compound	case	theory	remark	relative energy ΔE referenced to 0.625 perovskite CaTiO$_{3}$ and 0.375 perovskite YAlO$_{3}$ [meV per formula unit]
perovskite (CaTiO$_{3}$)_8 containing 3 Ca-site Y and 3 Ti-site Al	one SQS supercell, lattice and ions fully relaxed	HSE06 on r2SCAN+rVV10 geometries	not checked against measurements; the perovskite cell's tilts and polarity may come from its cation order	54.6